First-principles data

Ti6CoCu (space group #139) / PBEsol / cell volume per atom: 14.8 A^3/atom
D022 NbPd3 (space group I4/mmm), Pt substituting for Pd (site 1 of 2), 1 in 27 / PBEsol / energy of substitution: -0.35 eV
Sn3AsTe2 (space group I4/mmm) / MACE-MPA-0 (machine-learned potential) / elastic modulus C44: 12.94 GPa / Poisson's ratio from the Hill-averaged bulk and shear moduli: 0.285
CoI3 (space group #148) / PBEsol / m_e*: 1.94 m_0
Al7P6As (space group #44), neutral P vacancy (VP) (site 1 of 3), 28-atom cell, from the pure elements / HSE06 (remark: doubtful: it includes the strain energy of another functional's geometry) / E_f: 4.50 eV
Sr2Ag2In(100) (space group #15), 10.2 Å film / PBEsol / surface energy per unit area: 0.62 J/m2
BaCoSi(100) (space group #129), 9.7 Å film / PBEsol / work function Φ: 2.70 eV
Li4CaSb2 (space group R-3m) / TASK / calculated electronic band gap: 1.77 eV
ordered Hg0.5Zn0.5Se0.5Te0.5 (space group #115), Li substitutional on Zn (LiZn) (next to 4 Se), 1 in 8 / r2SCAN / energy of substitution: -0.42 eV
CsCl-type NpTe, Se substitutional on Te (SeTe), 1 in 16 / HISS / net spin magnetization integrated over the cell: 78.4 Bohr magnetons / highest spin moment of any atom: 4.187 Bohr magnetons
Ru2IrO6, (0001)-oriented film, about 8 Å thick ({111} on the underlying cubic axes), with S for the outermost O / PBEsol+SOC / N(E) within ~0.2 eV of E_F: 0.567 states/eV per atom
Fe2Co5Ni3 (space group P3m1), Pt substituting for Co (site 5 of 5), 20% Pt / r2SCAN / N(E) within ~0.4 eV of E_F: 1.024 states/eV per atom / spin polarization near the Fermi level: -72.71 % / net spin magnetization integrated over the cell: 15.06 Bohr magnetons / highest spin moment of any atom: 2.793 Bohr magnetons
IrRhZnAl (space group F-43m) / vdW-DF3-opt2 / N(E) within ~0.2 eV of E_F: 0.257 states/eV per atom / average Fermi velocity: 8.835 10⁵ m/s
CoNiW2P4 (space group #164) / PBEsol / compression modulus: 230 GPa
Fe2CoNi4(11-20) (space group #160), 3.7 Å film / PBEsol / work function Φ: 4.48 eV
BaCa2Mg2In2 (space group #166) / PBEsol+D3(BJ) / N(E) within ~0.4 eV of E_F: 0.662 states/eV per atom